crystal, case, method, remark, Al–I bond distance in the adsorbate [angstrom]
"CH3O-precovered (8.6 nm⁻²), Al-terminated Al3Ta(110) with adsorbed AlI3", in-plane cell area 1.4 nm², rev-vdW-DF2, an adsorbed state may be short-lived; the layer has a lower arrangement that the search missed, 2.51